We ran SCAN on rhombohedral YAsO$_{3}$ (R3m, #160) (keeping the InAsO$_{3}$ lattice) and found that its calculated E$_{gap}$ is 4.52 eV.
We ran WC on cubic TaAuCuZn (F-43m, #216) and found that its volume is 15.2 Å³/atom.
When MgCd2Zn2S5 (Imm2) (-1% biaxial strain in the (001) plane) is calculated with DFT-PBEsol, the calculated E$_{g}$ (direct) is 1.608 eV.
When K4GaBr5 (I4) is calculated with HSE06+BSE, the binding energy of the lowest zero-momentum exciton is 1.318 eV, the E$_{opt}$ (first bright exciton) is 3.031 eV and the n(589 nm) with excitonic effects is 1.994.